According to WC, RuRhCoNi₂ [Cm] (remark: doubtful: it includes the strain energy of another functional's geometry) has an energy of mixing ΔE_mix (reference states: RuRhCo₃ and RuRhNi₃, both in space group Cm) of 16.92 meV per atom.